Simulation summary

Compound & System & Method & Bond length from Ge to the ligand's phenolic O [Å] & Bond length from Ge to the ligand's ring N [Å] & Shortest bond length from Ge to hydroxide [Å] & Longest bond length from Ge to hydroxide [Å] \\
\hline
aqueous species Ge(C$_9$H$_6$NO)(OH)$_4$⁻ & octahedral, singlet, ligand bound by 1 phenolic O and 1 ring N; ligand, in any protonation state: 8-hydroxyquinolinate & B3LYP-D4/C-PCM with no outer waters & 1.998 & 2.141 & 1.860 & 1.893 \\